Calculated properties

Sc$_{6}$Sb$_{5}$Te(010) slab (space group C2/m, monoclinic), 12.3 Å film | HSE06 | average DOS within approximately ±0.2 eV of the Fermi level: 0.299 states/eV per atom
Pd$_{6}$Sb$_{2}$P (space group P-62m, hexagonal) | r2SCAN | average DOS within approximately ±0.2 eV of the Fermi level: 0.542 states/eV per atom
BaPtZn(11-20) slab (space group P-6m2, hexagonal), 8.8 Å film | HSE06 (remark: doubtful) | average DOS within approximately ±0.2 eV of the Fermi level: 0.387 states/eV per atom
Hf$_{2}$TiN$_{2}$(001) slab (space group C2/m, monoclinic), 16.9 Å film | HSE06 | average DOS within approximately ±0.2 eV of the Fermi level: 0.321 states/eV per atom
Sc$_{2}$W$_{2}$C$_{3}$(001) slab (space group C2/m, monoclinic), 15.5 Å film | PBEsol | average DOS within approximately ±0.2 eV of the Fermi level: 0.498 states/eV per atom
NiGa$_{2}$Al (space group Cmcm, orthorhombic) | HSE06 | average DOS within approximately ±0.2 eV of the Fermi level: 0.200 states/eV per atom
VGaO$_{2}$, thin film exposing the (11-20) face, about 8 Å thick (on the ordered crystal's own axes), with Al for the outermost Ga | r2SCAN | average DOS within approximately ±0.2 eV of the Fermi level: 0.200 states/eV per atom
Ti5Co3Al2 (space group P4/mmm), (110) surface, 4.0 Å film | PBEsol | average DOS within approximately ±0.2 eV of the Fermi level: 0.939 states/eV per atom | spin polarisation in the vicinity of the Fermi level: -1.78 % | max. atomic spin moment m$_{s}$: 0.728 Bohr magnetons
Ru$_{7}$Co(11-20) slab (space group P-6m2, hexagonal), 4.0 Å film | PBEsol | average DOS within approximately ±0.2 eV of the Fermi level: 1.409 states/eV per atom | spin polarisation in the vicinity of the Fermi level: 0.54 % | max. atomic spin moment m$_{s}$: 1.597 Bohr magnetons
RuCuAl3 (space group I4mm) | r2SCAN+rVV10 | average DOS within approximately ±0.2 eV of the Fermi level: 0.232 states/eV per atom
Fe7Ni2, (0001) film, about 7 Å thick ({111} on the underlying cubic axes), with Mn for the outermost Fe | PBEsol | average DOS within approximately ±0.2 eV of the Fermi level: 1.359 states/eV per atom | spin polarisation in the vicinity of the Fermi level: -54.84 % | max. atomic spin moment m$_{s}$: 3.884 Bohr magnetons
V3Ga2 (space group P4/mbm), (100) surface, 13.0 Å film | PBEsol | average DOS within approximately ±0.2 eV of the Fermi level: 0.852 states/eV per atom